Computed values

At the r²SCAN level, the all-bcc W(110)/Ta(110)/W(110) junction with 2 atomic layers of Ta (bottom layer first, strain at most 2.7%, close-packed rows parallel) (remark: an idealized interface) shows an interface distance d_int between Ta and the top W of 2.28 Å and a min. Ta-W bond distance (Ta to top W) of 2.79 Å.

According to r²SCAN, the bcc Mo(110) / P-3m1 Pt2Al3(11-20) junction (written bottom/top, 11:2 surface unit cells matched, mismatch strain up to 0.6%, each crystal twisted by 9° from the previous one (close-packed rows)) (remark: an idealized interface) has an interlayer spacing between the lower Mo and the upper Pt2Al3 of 2.34 Å, a shortest interfacial Mo–Al bond length, lower Mo to upper Pt2Al3 of 2.59 Å and a shortest interfacial Mo–Pt bond length, lower Mo to upper Pt2Al3 of 2.65 Å.

At the r²SCAN level, the bcc W(110) / 4 atomic planes of rock-salt TiN(001) / bcc W(110) junction (listed from the bottom up, matched at 15:12:15 surface cells, strained by up to 2.2%, each crystal's close-packed rows turned from the last one's by 8° then 8°) (remark: an idealized interface) shows a d_int (TiN to upper W) of 2.09 Å, a shortest N–W interatomic distance at the upper W/TiN interface of 2.10 Å and a shortest Ti–W interatomic distance at the upper W/TiN interface of 2.65 Å.

According to r²SCAN, the fcc Cu(111) / 1 atomic plane of hcp Ru(0001) / fcc Cu(111) junction (listed from the bottom up, coherent, strained by up to 6.5%, close-packed rows parallel, the two leads aligned) (remark: an idealized interface) has an interface distance d_int between Ru and the top Cu of 2.21 Å and a min. Ru-Cu bond distance (Ru to top Cu) of 2.64 Å.

At the r²SCAN level, the all-bcc W(110)/Mo(110)/W(110) junction with 4 atomic layers of Mo (bottom layer first, strain at most 0.4%, close-packed rows parallel) (remark: an idealized interface) shows an interface distance d_int between Mo and the top W of 2.23 Å and a min. Mo-W bond distance (Mo to top W) of 2.74 Å.

According to r²SCAN, the fcc Ir(111) / 4 atomic planes of hcp Ru(0001) / fcc Ir(111) junction (listed from the bottom up, strained by up to 0.4%, close-packed rows parallel, the two leads aligned) (remark: an idealized interface) has a layer spacing where the lower iridium meets the ruthenium of 2.17 Å and a smallest nearest-neighbour Ir–Ru separation between the lower iridium crystal and the ruthenium of 2.68 Å.

At the r²SCAN level, the fcc Rh(111) / 2 atomic planes of hcp Ti(0001) / fcc Rh(111) junction (listed from the bottom up, matched at 16:13:16 surface cells, strained by up to 1%, each crystal's close-packed rows turned from the last one's by 14° then 14°, the two leads twinned) (remark: an idealized interface; a lower structure may exist) shows an interface distance d_int between Ti and the top Rh of 2.10 Å and a min. Ti-Rh bond distance (Ti to top Rh) of 2.30 Å.

According to r²SCAN, the bcc W(110) / D022 Al3Nb(112) junction (bottom-to-top order, commensurate at 12:3 surface unit cells, ≤1% strain, close-packed directions aligned) (remark: an idealized interface) has an interlayer spacing between the lower W and the upper Al3Nb of 2.28 Å, a shortest interfacial W–Al bond length, lower W to upper Al3Nb of 2.63 Å and a shortest interfacial W–Nb bond length, lower W to upper Al3Nb of 2.73 Å.

According to r²SCAN, the fcc Cu(111) / L12 Al3Li(111) junction (listed from the bottom up, matched at 19:4 surface cells, strained by up to 1.3%, each crystal's close-packed rows turned from the last one's by 23°) (remark: an idealized interface; a layer is distorted or partly rebuilt) has an interlayer spacing between the lower Cu and the upper Al3Li of 2.03 Å, a shortest interfacial Cu–Li bond length, lower Cu to upper Al3Li of 2.51 Å and a shortest interfacial Cu–Al bond length, lower Cu to upper Al3Li of 2.37 Å.

According to r²SCAN, the fcc Al(111) / CsCl-type NiAl(110) junction (listed from the bottom up, matched at 10:6 surface cells, strained by up to 0.7%, each crystal's close-packed rows turned from the last one's by 19°) (remark: an idealized interface) has an interlayer spacing between the lower Al and the upper NiAl of 2.19 Å, a shortest Al-Al distance (between the lower Al and the upper NiAl) of 2.63 Å and a shortest interfacial Al–Ni bond length, lower Al to upper NiAl of 2.36 Å.

At the r²SCAN level, the hcp Ru(0001) / 3 atomic planes of N-terminated rock-salt TiN(111) / CsCl-type RuAl(110) junction (listed from the bottom up, matched at 12:10:6 surface cells, strained by up to 3.8%, each crystal's close-packed rows turned from the last one's by 27° then 21°) (remark: an idealized interface) shows an interplanar spacing across the interface between TiN and the upper RuAl of 1.61 Å, a shortest interfacial N-Al distance, TiN to top RuAl of 1.88 Å, a shortest interfacial N-Ru distance, TiN to top RuAl of 1.95 Å, a shortest interfacial Ti-Al distance, TiN to top RuAl of 2.87 Å and a shortest interfacial Ti-Ru distance, TiN to top RuAl of 2.65 Å.

According to r²SCAN, the Mo-terminated A15 Mo3Al(001) / 7 atomic planes of N-terminated rock-salt TiN(111) / Mo-terminated A15 Mo3Al(001) junction (bottom-up, matched 3:10:3 in-plane cells, ≤ 3.1% lattice strain, aligned close-packed directions) (remark: an idealized interface; a lower structure may exist) has an interlayer distance between the lower Mo3Al and TiN of 1.30 Å, a minimum Al-N distance at the interface between the lower Mo3Al and the TiN of 1.89 Å, a minimum Al-Ti distance at the interface between the lower Mo3Al and the TiN of 2.76 Å, a minimum Mo-N distance at the interface between the lower Mo3Al and the TiN of 2.00 Å and a minimum Mo-Ti distance at the interface between the lower Mo3Al and the TiN of 2.81 Å.

At the r²SCAN level, the bcc Mo(110) / 4 atomic planes of rock-salt TaN(001) / bcc Mo(110) junction (listed from the bottom up, matched at 7:5:7 surface cells, strained by up to 0.9%, each crystal's close-packed rows turned from the last one's by 9° then 9°) (remark: an idealized interface) shows an interfacial interlayer distance at the lower Mo/TaN interface of 2.51 Å, a minimum Mo–N separation across the lower Mo/TaN interface of 2.28 Å and a minimum Mo–Ta separation across the lower Mo/TaN interface of 2.53 Å.

At the r²SCAN level, the D022 Al3Nb(112) / 4 atomic planes of hcp Ru(0001) / D022 Al3Nb(112) junction (bottom layer first, near-coincidence cell with 3, 13 and 3 surface unit cells, strain no more than 2.7%, twist angles between neighbouring crystals' close-packed directions θ1 = 19°, θ2 = 19°, parallel lead orientations (no twin)) (remark: an idealized interface) shows an interlayer spacing (between the Ru and the upper Al3Nb) of 2.25 Å, a Ru–Al distance of closest approach between the Ru interlayer and the Al3Nb on top of 2.46 Å and a Ru–Nb distance of closest approach between the Ru interlayer and the Al3Nb on top of 2.46 Å.

At the r²SCAN level, the Ir/TaN/Ir trilayer of fcc Ir(111) and Ta-terminated rock-salt TaN(111), 7 atomic planes thick (layers named in order from the bottom, domain matching 4:3:4 in surface cells, strain within 0.7%, close-packed rows offset in azimuth by 30° then 30° relative to the preceding layer, one lead twinned relative to the other) (remark: an idealized interface) shows a d_int (TaN to upper Ir) of 2.22 Å, a shortest N–Ir interatomic distance at the upper Ir/TaN interface of 3.57 Å and a shortest Ta–Ir interatomic distance at the upper Ir/TaN interface of 2.47 Å.

At the r²SCAN level, the fcc Cu(111) / 11 atomic planes of Ta-terminated rock-salt TaN(111) / fcc Cu(111) junction (listed from the bottom up, matched at 13:9:13 surface cells, strained by up to 1.5%, each crystal's close-packed rows turned from the last one's by 14° then 14°, the two leads aligned) (remark: an idealized interface; a lower structure may exist) shows a d_int (TaN to upper Cu) of 2.21 Å, a shortest N–Cu interatomic distance at the upper Cu/TaN interface of 3.47 Å and a shortest Ta–Cu interatomic distance at the upper Cu/TaN interface of 2.47 Å.

At the r²SCAN level, the Rh(111)/TaSi2(0001) (fcc/C40) heterointerface (bottom-to-top order, commensurate at 3:1 surface unit cells, ≤1.3% strain, close-packed directions aligned) (remark: an idealized interface) shows an interlayer spacing between the lower Rh and the upper TaSi2 of 2.06 Å, a shortest interfacial Rh–Si bond length, lower Rh to upper TaSi2 of 2.32 Å and a shortest interfacial Rh–Ta bond length, lower Rh to upper TaSi2 of 2.62 Å.

According to r²SCAN, the bcc Mo(001) / Al-terminated CsCl-type NiAl(001) junction (written bottom/top, 4:5 surface unit cells matched, mismatch strain up to 0.8%, each crystal twisted by 27° from the previous one (close-packed rows)) (remark: an idealized interface) has an interlayer spacing between the lower Mo and the upper NiAl of 1.98 Å, a shortest interfacial Mo–Al bond length, lower Mo to upper NiAl of 2.57 Å and a shortest interfacial Mo–Ni bond length, lower Mo to upper NiAl of 3.43 Å.

At the r²SCAN level, the fcc Cu(111) / 7 atomic planes of Ta-terminated rock-salt TaN(111) / 4 atomic planes of hcp Ru(0001) / fcc Cu(111) junction (listed from the bottom up, matched at 13:9:12:13 surface cells, strained by up to 1.6%, each crystal's close-packed rows turned from the last one's by 14° then 30° then 16°, the two leads aligned) (remark: an idealized interface; a lower structure may exist) shows an interlayer spacing (between the TaN and the Ru) of 2.22 Å, a shortest N-Ru distance (between the TaN and the Ru) of 3.68 Å and a shortest Ta-Ru distance (between the TaN and the Ru) of 2.44 Å.

At the r²SCAN level, the hcp Ru(0001) / 3 atomic planes of Ta-terminated rock-salt TaN(111) / CsCl-type NiAl(110) junction (layers given from bottom to top, coincidence supercell of 21:16:11 surface cells, strain ≤ 2.9%, close-packed directions rotated by 11° then 11° from one crystal to the next) (remark: an idealized interface) shows an interfacial interlayer distance at the lower Ru/TaN interface of 2.25 Å, a minimum Ru–N separation across the lower Ru/TaN interface of 3.51 Å and a minimum Ru–Ta separation across the lower Ru/TaN interface of 2.45 Å.

According to r²SCAN, the C11b WSi2(110) / 4 atomic planes of bcc Ta(110) / C11b WSi2(110) junction (layers given from bottom to top, coincidence supercell of 3:7:3 surface cells, strain ≤ 1.9%, close-packed directions rotated by 6° then 6° from one crystal to the next) (remark: an idealized interface) has an interlayer spacing (between the Ta and the upper WSi2) of 2.32 Å, a Ta–Si distance of closest approach between the Ta interlayer and the WSi2 on top of 2.63 Å and a Ta–W distance of closest approach between the Ta interlayer and the WSi2 on top of 2.74 Å.

According to r²SCAN, the bcc Nb(110) / bcc W(110) junction (listed from the bottom up, strained by up to 2.1%, close-packed rows parallel) (remark: an idealized interface) has an interface distance d_int between the bottom Nb and top W slabs of 2.27 Å and a shortest Nb–W distance across the interface between the lower Nb and upper W slabs of 2.79 Å.

According to r²SCAN, the fcc-Cu(111)/I4/mmm-Al4Ca(100) interface (written bottom/top, 26:3 surface unit cells matched, mismatch strain up to 2%, each crystal twisted by 8° from the previous one (close-packed rows)) (remark: an idealized interface) has an interlayer spacing between the lower Cu and the upper Al4Ca of 2.13 Å, a shortest interfacial Cu–Al bond length, lower Cu to upper Al4Ca of 2.39 Å and a shortest interfacial Cu–Ca bond length, lower Cu to upper Al4Ca of 2.79 Å.

According to r²SCAN, Ru(0001)/TiN(111)(7 atomic planes, Ti-terminated, rock salt)/Ru(0001), with hcp Ru on both sides (layers given from bottom to top, coincidence supercell of 9:7:9 surface cells, strain ≤ 1.6%, close-packed directions rotated by 19° then 19° from one crystal to the next) (remark: an idealized interface) has an interfacial interlayer distance at the lower Ru/TiN interface of 2.24 Å, a minimum Ru–N separation across the lower Ru/TiN interface of 3.43 Å and a minimum Ru–Ti separation across the lower Ru/TiN interface of 2.41 Å.

At the r2SCAN+rVV10 level, the Al-terminated θ-CuAl2(110) / one sheet of graphene / Al-terminated θ-CuAl2(110) junction (listed from the bottom up, matched at 1:4:1 surface cells, strained by up to 1.3%, each crystal's close-packed rows turned from the last one's by 28° then 28°, taking the sheet's zigzag rows) (remark: an idealized interface) shows an interlayer spacing (between the lower CuAl2 and the graphene) of 3.19 Å, a shortest Al-C distance (between the lower CuAl2 and the graphene) of 3.18 Å and a shortest Cu-C distance (between the lower CuAl2 and the graphene) of 3.65 Å.

According to r²SCAN, the bcc Mo(110) / Lu-terminated C15 Al2Lu(111) junction (listed from the bottom up, matched at 14:4 surface cells, strained by up to 2.9%, close-packed rows parallel) (remark: an idealized interface) has an interlayer spacing between the lower Mo and the upper Al2Lu of 1.92 Å, a shortest interfacial Mo–Al bond length, lower Mo to upper Al2Lu of 2.58 Å and a shortest interfacial Mo–Lu bond length, lower Mo to upper Al2Lu of 2.68 Å.

At the r²SCAN level, the fcc Cu(111) / fcc Rh(111) junction (listed from the bottom up, matched at 16:13 surface cells, strained by up to 2.2%, each crystal's close-packed rows turned from the last one's by 14°) (remark: an idealized interface) shows an interface distance d_int between the bottom Cu and top Rh slabs of 2.24 Å and a shortest Cu–Rh distance across the interface between the lower Cu and upper Rh slabs of 2.43 Å.

According to r²SCAN, the Si-terminated fluorite CoSi2(111) / CsCl-type RhAl(110) junction (listed from the bottom up, strained by up to 2%, each crystal's close-packed rows turned from the last one's by 9°) (remark: an idealized interface) has an interlayer spacing (between the lower CoSi2 and the upper RhAl) of 2.08 Å, a smallest nearest-neighbour Si–Al separation between the lower CoSi2 and upper RhAl crystals of 2.40 Å, a smallest nearest-neighbour Si–Rh separation between the lower CoSi2 and upper RhAl crystals of 2.31 Å, a smallest nearest-neighbour Co–Al separation between the lower CoSi2 and upper RhAl crystals of 2.64 Å and a smallest nearest-neighbour Co–Rh separation between the lower CoSi2 and upper RhAl crystals of 2.74 Å.

According to r²SCAN, the D022 Al3Nb(112) / 7 atomic planes of Ta-terminated rock-salt TaN(111) / D022 Al3Nb(112) junction (listed from the bottom up, matched at 3:10:3 surface cells, strained by up to 1.4%, each crystal's close-packed rows turned from the last one's by 28° then 28°, the two leads aligned) (remark: an idealized interface; a lower structure may exist) has an interlayer distance between the lower Al3Nb and TaN of 2.44 Å, a minimum Al-N distance at the interface between the lower Al3Nb and the TaN of 3.52 Å, a minimum Al-Ta distance at the interface between the lower Al3Nb and the TaN of 2.62 Å and a minimum Nb-Ta distance at the interface between the lower Al3Nb and the TaN of 2.78 Å.

At the r²SCAN level, the CsCl-type RuAl(110) / N-terminated rock-salt TaN(111) (7 atomic planes) / CsCl-type RuAl(110) junction (layers given from bottom to top, coincidence supercell of 8:12:8 surface cells, strain ≤ 3%, close-packed directions rotated by 7° then 7° from one crystal to the next) (remark: an idealized interface; a layer is distorted or partly rebuilt) shows an interlayer distance between the lower RuAl and TaN of 1.80 Å, a minimum Al-N distance at the interface between the lower RuAl and the TaN of 2.02 Å, a minimum Al-Ta distance at the interface between the lower RuAl and the TaN of 2.89 Å, a minimum Ru-N distance at the interface between the lower RuAl and the TaN of 2.03 Å and a minimum Ru-Ta distance at the interface between the lower RuAl and the TaN of 2.70 Å.

According to r²SCAN, the bcc W(110) / 4 atomic planes of hcp Ti(0001) / hcp Ru(0001) junction (layers given from bottom to top, coincidence supercell of 10:9:12 surface cells, strain ≤ 3.8%, close-packed directions rotated by 0° then 29° from one crystal to the next) (remark: an idealized interface) has a layer spacing where the lower tungsten meets the titanium of 2.25 Å and a smallest nearest-neighbour W–Ti separation between the lower tungsten crystal and the titanium of 2.64 Å.

At the r²SCAN level, the Mo(110)/HfN(001)/Mo(110) stack (bcc Mo, 4 atomic planes of rocksalt HfN) (layers given from bottom to top, coincidence supercell of 7:5:7 surface cells, strain ≤ 1.7%, close-packed directions rotated by 9° then 9° from one crystal to the next) (remark: an idealized interface) shows an interfacial interlayer distance at the lower Mo/HfN interface of 2.61 Å, a minimum Mo–N separation across the lower Mo/HfN interface of 2.35 Å and a minimum Mo–Hf separation across the lower Mo/HfN interface of 2.64 Å.